Relaxed structures from a DFT study of Si on C's site at the Frank partial of interstitial type in C (Fd-3m)

They can include metastable forms and reference structures, such as a clean host or a free molecule. Learned potentials proposed many of the starting structures, and made any amorphous part.

The defect in the dipole's cell (C623Si), relaxed in r2SCAN:
624
Lattice="13.1884 -13.3421 0.0001 13.2961 13.3421 0.0001 0 0 10.0687" pbc="T T T"
C 16.676 -8.154 0.004
C 16.703 -6.627 0.03
C 12.286 -6.461 0.006
C 9.334 -6.065 0
C 13.76 -5.962 0.022
C 9.314 -4.502 0.026
C 13.768 -4.424 0.05
C 10.791 -3.915 0.046
C 15.311 3.927 0.045
C 12.333 4.427 0.05
C 16.79 4.52 0.025
C 12.344 5.968 0.022
C 16.776 6.085 0.001
C 13.821 6.471 0.007
C 9.404 6.63 0.03
C 9.431 8.158 0.005
C 18.185 -6.254 0.053
C 18.209 -4.693 0.071
C 19.686 -4.327 0.074
C 15.26 -3.96 0.068
C 19.741 -2.754 0.094
C 15.277 -2.401 0.099
C 10.781 -2.345 0.079
C 7.78 -1.943 0.083
C 16.769 -1.946 0.13
C 12.288 -1.818 0.088
C 12.299 -0.25 0.115
C 13.804 0.255 0.115
C 13.813 1.825 0.087
C 9.316 1.924 0.127
Si 18.389 1.859 0.081
C 10.816 2.391 0.098
C 15.317 2.357 0.078
C 6.369 2.743 0.092
C 10.838 3.957 0.067
C 6.423 4.324 0.072
C 7.897 4.691 0.07
C 7.922 6.255 0.053
C 16.766 -0.355 0.201
C 9.325 0.307 0.192
C 7.85 -0.163 0.295
C 18.258 0.008 0.327
C 5.331 -0.901 1.007
C 20.774 0.917 1.015
C 23.574 -1.251 1.144
C 3.877 -0.722 1.072
C 22.239 -0.705 1.095
C 3.867 0.714 1.094
C 22.23 0.732 1.073
C 2.533 1.26 1.143
C 12.998 -12.576 1.157
C 15.851 -10.584 1.205
C 11.593 -10.527 1.189
C 13.013 -10.007 1.204
C 8.647 -8.689 1.219
C 13.018 -8.493 1.232
C 10.099 -8.063 1.231
C 14.477 -8.013 1.248
C 7.139 -6.299 1.24
C 7.116 -4.745 1.244
C 4.12 -3.134 1.189
C 21.951 -3.11 1.226
C 23.446 -2.751 1.206
C 5.549 -2.388 1.182
C 24.913 1.278 1.151
C 20.608 2.428 1.188
C 4.157 3.115 1.224
C 22.015 3.153 1.2
C 19.001 4.769 1.243
C 18.974 6.321 1.24
C 11.63 8.02 1.248
C 16.014 8.081 1.23
C 13.091 8.502 1.233
C 17.471 8.711 1.217
C 13.097 10.017 1.204
C 14.519 10.539 1.189
C 14.49 12.074 1.151
C 13.109 12.585 1.157
C 17.395 -8.726 1.261
C 18.912 -6.852 1.313
C 10.077 -6.533 1.255
C 14.493 -6.491 1.276
C 15.977 -6.06 1.294
C 11.545 -5.963 1.271
C 20.411 -4.938 1.311
C 15.997 -4.513 1.321
C 11.537 -4.417 1.299
C 17.486 -4.099 1.341
C 8.567 -4.033 1.289
C 13.028 -3.897 1.314
C 8.534 -2.417 1.331
C 13.033 -2.342 1.342
C 10.033 -1.831 1.348
C 13.065 2.347 1.343
C 13.073 3.903 1.314
C 8.618 4.094 1.338
C 17.526 4.063 1.307
C 14.565 4.428 1.299
C 10.106 4.512 1.32
C 5.697 4.936 1.31
C 14.561 5.975 1.271
C 10.128 6.063 1.294
C 11.612 6.497 1.276
C 16.032 6.551 1.255
C 7.196 6.852 1.313
C 8.713 8.73 1.261
C 17.518 -2.514 1.381
C 19.023 -2.118 1.44
C 14.539 -1.849 1.359
C 14.545 -0.274 1.385
C 10.059 -0.234 1.413
C 16.04 0.227 1.421
C 11.555 0.275 1.383
C 11.559 1.849 1.358
C 16.041 1.843 1.376
C 7.085 2.096 1.422
C 8.581 2.501 1.376
C 17.486 2.466 1.456
C 18.986 -0.497 1.68
C 7.12 0.436 1.665
C 5.732 -0.067 2.156
C 20.371 0.067 2.156
C 21.47 -1.041 2.344
C 4.637 1.048 2.342
C 13.673 -12.064 2.419
C 3.355 -2.728 2.434
C 3.25 -1.241 2.362
C 1.86 -0.752 2.396
C 24.252 -0.747 2.405
C 1.855 0.757 2.404
C 24.247 0.762 2.397
C 22.858 1.254 2.364
C 22.768 2.743 2.44
C 12.434 12.073 2.419
C 13.716 -10.526 2.457
C 10.877 -10.031 2.457
C 15.158 -10.046 2.469
C 10.844 -8.526 2.483
C 15.195 -8.547 2.501
C 16.676 -8.154 2.522
C 12.29 -7.986 2.497
C 7.871 -6.735 2.499
C 16.703 -6.627 2.548
C 12.286 -6.461 2.524
C 9.332 -6.069 2.518
C 13.762 -5.96 2.54
C 9.313 -4.504 2.544
C 6.38 -4.316 2.49
C 6.321 -2.759 2.477
C 21.243 -2.516 2.479
C 4.864 2.519 2.477
C 19.796 2.791 2.479
C 19.734 4.341 2.491
C 21.194 5.071 2.485
C 12.343 5.968 2.54
C 16.773 6.094 2.523
C 13.82 6.472 2.524
C 9.403 6.63 2.548
C 18.239 6.758 2.499
C 13.818 7.997 2.497
C 9.431 8.158 2.522
C 18.216 8.293 2.484
C 15.268 8.541 2.483
C 10.913 8.554 2.501
C 15.24 10.044 2.453
C 10.95 10.054 2.47
C 12.393 10.535 2.457
C 18.185 -6.255 2.571
C 18.21 -4.694 2.589
C 13.77 -4.421 2.568
C 19.686 -4.329 2.594
C 15.264 -3.955 2.585
C 10.791 -3.916 2.563
C 19.74 -2.757 2.616
C 15.283 -2.391 2.617
C 10.78 -2.346 2.596
C 7.78 -1.943 2.6
C 16.783 -1.929 2.649
C 12.286 -1.818 2.605
C 12.297 -0.251 2.632
C 13.799 0.254 2.634
C 13.803 1.824 2.613
C 9.316 1.924 2.644
C 18.308 1.967 2.638
C 10.816 2.391 2.615
C 15.296 2.351 2.609
C 6.369 2.743 2.609
C 15.306 3.929 2.567
C 10.838 3.957 2.584
C 6.423 4.324 2.589
C 12.332 4.427 2.567
C 16.788 4.538 2.552
C 7.897 4.691 2.587
C 7.922 6.254 2.57
C 16.775 -0.312 2.716
C 9.325 0.307 2.709
C 7.85 -0.163 2.812
C 18.253 0.14 2.822
C 5.331 -0.901 3.524
C 20.771 0.912 3.525
C 3.877 -0.721 3.589
C 22.238 -0.705 3.612
C 3.867 0.714 3.611
C 22.228 0.732 3.59
C 12.998 -12.576 3.674
C 15.851 -10.584 3.722
C 11.594 -10.527 3.707
C 13.014 -10.007 3.721
C 8.64 -8.694 3.734
C 13.018 -8.492 3.75
C 10.096 -8.065 3.747
C 4.12 -3.133 3.706
C 21.95 -3.11 3.743
C 23.445 -2.751 3.723
C 5.549 -2.388 3.699
C 23.573 -1.251 3.661
C 2.533 1.26 3.66
C 24.913 1.278 3.668
C 20.561 2.405 3.698
C 4.158 3.115 3.741
C 21.994 3.15 3.706
C 16.012 8.084 3.748
C 13.09 8.503 3.75
C 17.471 8.712 3.734
C 13.097 10.017 3.721
C 14.519 10.539 3.706
C 14.49 12.074 3.668
C 13.109 12.586 3.674
C 17.396 -8.726 3.778
C 14.478 -8.012 3.765
C 18.912 -6.852 3.83
C 10.075 -6.534 3.772
C 14.494 -6.49 3.793
C 7.136 -6.3 3.757
C 15.978 -6.059 3.811
C 11.544 -5.963 3.788
C 20.411 -4.938 3.829
C 7.116 -4.746 3.761
C 15.999 -4.509 3.838
C 11.537 -4.417 3.816
C 8.566 -4.034 3.806
C 13.029 -3.896 3.831
C 8.533 -2.417 3.848
C 13.071 3.904 3.832
C 17.54 4.057 3.81
C 14.564 4.429 3.817
C 10.105 4.512 3.837
C 18.994 4.769 3.761
C 5.697 4.936 3.827
C 14.56 5.977 3.789
C 10.128 6.063 3.811
C 18.974 6.322 3.757
C 11.612 6.498 3.793
C 16.031 6.556 3.774
C 7.196 6.852 3.831
C 11.63 8.02 3.765
C 8.712 8.73 3.779
C 17.488 -4.095 3.857
C 17.522 -2.503 3.896
C 13.034 -2.341 3.859
C 19.021 -2.101 3.944
C 10.033 -1.831 3.865
C 14.541 -1.845 3.876
C 14.545 -0.272 3.901
C 10.058 -0.234 3.93
C 16.042 0.236 3.934
C 11.553 0.275 3.9
C 11.556 1.849 3.877
C 16.064 1.837 3.872
C 7.085 2.096 3.939
C 13.059 2.347 3.861
C 17.573 2.429 3.871
C 8.581 2.501 3.893
C 8.617 4.094 3.855
C 18.982 -0.436 4.186
C 7.12 0.436 4.182
C 5.732 -0.067 4.673
C 20.371 0.076 4.674
C 13.674 -12.064 4.936
C 3.25 -1.241 4.879
C 21.468 -1.039 4.861
C 1.86 -0.752 4.913
C 24.251 -0.747 4.922
C 1.855 0.757 4.921
C 24.246 0.763 4.914
C 4.636 1.048 4.859
C 22.856 1.253 4.879
C 12.434 12.074 4.937
C 13.717 -10.526 4.973
C 10.872 -10.031 4.97
C 15.159 -10.046 4.986
C 10.842 -8.527 4.999
C 15.195 -8.547 5.018
C 16.677 -8.153 5.039
C 12.29 -7.986 5.014
C 7.87 -6.737 5.015
C 12.286 -6.46 5.041
C 9.331 -6.069 5.035
C 6.38 -4.316 5.007
C 6.321 -2.759 4.994
C 3.355 -2.727 4.951
C 21.242 -2.513 4.996
C 4.864 2.519 4.994
C 22.756 2.742 4.95
C 19.789 2.779 4.991
C 19.731 4.338 5.005
C 21.192 5.069 5
C 16.775 6.091 5.034
C 13.819 6.473 5.041
C 18.239 6.758 5.015
C 13.818 7.998 5.014
C 9.431 8.158 5.04
C 18.215 8.293 5.001
C 15.267 8.544 5
C 10.913 8.554 5.019
C 15.239 10.046 4.971
C 10.95 10.054 4.987
C 12.393 10.535 4.974
C 16.704 -6.626 5.065
C 18.185 -6.254 5.087
C 13.762 -5.96 5.057
C 18.21 -4.691 5.105
C 9.312 -4.504 5.06
C 13.771 -4.42 5.084
C 19.685 -4.324 5.108
C 15.266 -3.953 5.102
C 10.791 -3.916 5.08
C 19.737 -2.744 5.129
C 15.285 -2.388 5.133
C 10.78 -2.346 5.113
C 7.779 -1.943 5.117
C 12.287 -1.818 5.122
C 12.297 -0.251 5.149
C 13.801 0.255 5.149
C 13.809 1.824 5.122
C 18.324 1.962 5.115
C 10.813 2.391 5.132
C 15.317 2.353 5.114
C 6.369 2.743 5.126
C 15.312 3.928 5.079
C 10.836 3.957 5.101
C 6.423 4.323 5.107
C 12.331 4.428 5.084
C 16.793 4.526 5.059
C 7.897 4.691 5.104
C 12.343 5.968 5.057
C 7.922 6.254 5.087
C 9.403 6.63 5.065
C 16.786 -1.923 5.164
C 16.776 -0.305 5.228
C 9.324 0.307 5.226
C 9.315 1.924 5.162
C 7.85 -0.163 5.329
C 18.251 0.163 5.332
C 5.331 -0.901 6.041
C 20.773 0.915 6.041
C 3.877 -0.721 6.106
C 22.237 -0.704 6.129
C 3.867 0.714 6.128
C 22.228 0.733 6.107
C 12.998 -12.576 6.191
C 15.851 -10.584 6.239
C 11.595 -10.527 6.221
C 13.014 -10.007 6.236
C 8.641 -8.693 6.249
C 4.12 -3.133 6.223
C 23.445 -2.75 6.24
C 5.549 -2.388 6.216
C 23.572 -1.251 6.178
C 2.533 1.26 6.177
C 24.914 1.279 6.184
C 20.563 2.408 6.211
C 21.995 3.15 6.22
C 13.097 10.017 6.238
C 14.519 10.54 6.224
C 14.49 12.075 6.185
C 13.109 12.586 6.191
C 17.396 -8.726 6.295
C 13.019 -8.492 6.266
C 10.097 -8.065 6.263
C 14.478 -8.012 6.282
C 18.912 -6.852 6.347
C 10.075 -6.534 6.288
C 14.494 -6.49 6.31
C 7.136 -6.3 6.273
C 15.978 -6.058 6.328
C 11.545 -5.963 6.304
C 20.41 -4.936 6.345
C 7.116 -4.746 6.277
C 11.537 -4.416 6.332
C 8.566 -4.034 6.323
C 13.029 -3.896 6.348
C 21.95 -3.109 6.26
C 17.574 2.435 6.34
C 4.158 3.115 6.258
C 13.071 3.904 6.346
C 17.54 4.059 6.316
C 14.564 4.429 6.33
C 18.995 4.77 6.274
C 5.697 4.936 6.344
C 14.56 5.977 6.303
C 10.128 6.063 6.328
C 18.974 6.323 6.272
C 11.612 6.498 6.31
C 16.031 6.556 6.286
C 7.196 6.852 6.347
C 11.63 8.02 6.282
C 16.012 8.084 6.263
C 13.09 8.503 6.267
C 8.712 8.731 6.296
C 17.471 8.712 6.251
C 15.999 -4.509 6.354
C 17.488 -4.094 6.373
C 17.523 -2.502 6.411
C 8.534 -2.417 6.365
C 13.034 -2.341 6.376
C 10.033 -1.831 6.382
C 14.542 -1.845 6.392
C 14.545 -0.271 6.417
C 10.058 -0.234 6.447
C 16.042 0.237 6.446
C 11.553 0.275 6.416
C 11.556 1.849 6.391
C 16.064 1.839 6.377
C 13.059 2.347 6.373
C 8.581 2.501 6.41
C 8.617 4.094 6.372
C 10.105 4.512 6.354
C 19.022 -2.099 6.456
C 7.085 2.096 6.456
C 18.983 -0.435 6.699
C 7.12 0.436 6.7
C 5.732 -0.067 7.191
C 20.371 0.08 7.19
C 3.25 -1.241 7.396
C 21.467 -1.039 7.378
C 1.86 -0.752 7.431
C 24.252 -0.747 7.438
C 1.855 0.757 7.438
C 24.247 0.762 7.431
C 4.636 1.048 7.377
C 22.859 1.254 7.395
C 13.673 -12.064 7.453
C 13.716 -10.526 7.49
C 10.878 -10.031 7.482
C 15.158 -10.046 7.503
C 10.844 -8.526 7.514
C 15.195 -8.547 7.535
C 12.291 -7.985 7.53
C 7.872 -6.735 7.531
C 6.38 -4.316 7.523
C 6.321 -2.759 7.511
C 3.355 -2.728 7.469
C 21.242 -2.514 7.512
C 4.864 2.519 7.511
C 22.77 2.744 7.46
C 19.799 2.792 7.503
C 19.735 4.344 7.518
C 21.195 5.073 7.515
C 16.773 6.095 7.545
C 18.239 6.759 7.53
C 13.818 7.997 7.531
C 18.215 8.293 7.517
C 15.268 8.541 7.517
C 10.913 8.554 7.536
C 15.24 10.045 7.488
C 10.95 10.054 7.504
C 12.393 10.535 7.491
C 12.434 12.073 7.453
C 16.676 -8.153 7.556
C 16.703 -6.627 7.582
C 12.287 -6.46 7.558
C 18.185 -6.254 7.604
C 9.332 -6.068 7.551
C 13.762 -5.96 7.573
C 18.209 -4.692 7.621
C 9.313 -4.504 7.577
C 13.77 -4.421 7.601
C 19.685 -4.326 7.623
C 15.265 -3.954 7.618
C 10.791 -3.915 7.597
C 19.738 -2.75 7.643
C 15.284 -2.39 7.649
C 10.78 -2.346 7.63
C 7.78 -1.942 7.634
C 12.287 -1.818 7.639
C 13.803 1.825 7.632
C 18.314 1.987 7.59
C 10.816 2.391 7.649
C 15.297 2.353 7.618
C 6.369 2.743 7.643
C 15.306 3.931 7.592
C 10.838 3.957 7.618
C 6.423 4.324 7.624
C 12.332 4.427 7.601
C 16.788 4.54 7.566
C 7.897 4.691 7.621
C 12.343 5.968 7.574
C 7.922 6.255 7.604
C 13.82 6.472 7.558
C 9.403 6.63 7.582
C 9.431 8.158 7.556
C 16.785 -1.929 7.679
C 12.298 -0.251 7.665
C 16.774 -0.311 7.742
C 9.325 0.307 7.743
C 13.8 0.255 7.664
C 9.316 1.924 7.679
C 7.85 -0.163 7.846
C 18.245 0.139 7.844
C 5.331 -0.901 8.558
C 3.877 -0.722 8.624
C 22.24 -0.705 8.645
C 3.867 0.714 8.646
C 22.231 0.732 8.624
C 20.777 0.918 8.555
C 12.998 -12.576 8.708
C 11.593 -10.527 8.739
C 4.12 -3.134 8.741
C 5.549 -2.388 8.733
C 23.574 -1.251 8.695
C 2.533 1.26 8.695
C 24.913 1.279 8.702
C 20.614 2.431 8.712
C 22.017 3.155 8.722
C 14.519 10.539 8.741
C 14.49 12.074 8.702
C 13.109 12.586 8.708
C 15.851 -10.584 8.756
C 13.013 -10.007 8.754
C 8.649 -8.688 8.763
C 17.395 -8.726 8.812
C 13.018 -8.492 8.783
C 10.099 -8.063 8.779
C 14.477 -8.012 8.799
C 10.077 -6.533 8.805
C 14.493 -6.491 8.827
C 7.139 -6.298 8.79
C 15.977 -6.06 8.845
C 11.545 -5.962 8.822
C 7.116 -4.745 8.794
C 11.538 -4.416 8.849
C 8.567 -4.033 8.84
C 21.951 -3.11 8.776
C 23.446 -2.751 8.757
C 17.494 2.483 8.758
C 4.157 3.115 8.776
C 17.526 4.067 8.818
C 14.565 4.428 8.848
C 19.001 4.773 8.789
C 14.561 5.975 8.822
C 10.128 6.063 8.845
C 18.974 6.323 8.788
C 11.612 6.497 8.827
C 16.032 6.551 8.805
C 11.63 8.02 8.8
C 16.014 8.081 8.782
C 13.091 8.502 8.784
C 8.712 8.73 8.813
C 17.471 8.711 8.769
C 13.097 10.017 8.755
C 18.912 -6.852 8.864
C 20.411 -4.936 8.862
C 15.997 -4.512 8.871
C 17.486 -4.097 8.889
C 13.028 -3.897 8.865
C 17.52 -2.511 8.926
C 8.534 -2.417 8.882
C 13.034 -2.342 8.893
C 10.033 -1.831 8.899
C 14.54 -1.848 8.909
C 14.546 -0.273 8.934
C 11.555 0.275 8.934
C 11.559 1.849 8.909
C 16.042 1.848 8.871
C 13.064 2.347 8.892
C 8.581 2.501 8.927
C 13.073 3.904 8.864
C 8.618 4.094 8.889
C 10.105 4.512 8.871
C 5.697 4.936 8.861
C 7.196 6.852 8.864
C 19.029 -2.116 8.966
C 10.059 -0.234 8.964
C 16.042 0.23 8.962
C 7.085 2.096 8.973
C 18.995 -0.5 9.214
C 7.12 0.436 9.217
C 5.732 -0.067 9.708
C 20.371 0.065 9.698
C 3.25 -1.242 9.913
C 21.473 -1.041 9.895
C 1.86 -0.752 9.948
C 24.247 0.762 9.948
C 4.636 1.048 9.894
C 22.857 1.254 9.914
C 13.673 -12.064 9.971
C 13.716 -10.526 10.008
C 10.875 -10.031 10.004
C 15.158 -10.046 10.021
C 10.843 -8.526 10.033
C 12.29 -7.986 10.048
C 7.879 -6.728 10.049
C 6.38 -4.317 10.041
C 6.321 -2.76 10.029
C 3.355 -2.728 9.986
C 21.244 -2.516 10.03
C 24.252 -0.747 9.956
C 1.855 0.757 9.955
C 4.864 2.519 10.028
C 22.765 2.743 9.983
C 19.922 2.861 10.006
C 19.768 4.37 10.035
C 21.204 5.087 10.033
C 18.24 6.755 10.049
C 13.819 7.997 10.049
C 18.216 8.291 10.035
C 15.268 8.541 10.034
C 15.24 10.044 10.005
C 10.951 10.054 10.021
C 12.393 10.535 10.008
C 12.434 12.073 9.971
C 15.194 -8.547 10.052
C 10.913 8.554 10.053
